Calculated properties

PET-OMAD-S (machine-learned potential) predicts that the (001) face of PtCaGe in P2$_{1}$/c (10.5 Å film) has a surface energy σ of 1.25 J/m². HSE06 predicts that the (100) face of GaAu$_{2}$LaSi in P4/nmm (6.5 Å film) (remark: doubtful: it includes the strain energy of another functional's geometry) has a surface energy σ of 1.20 J/m².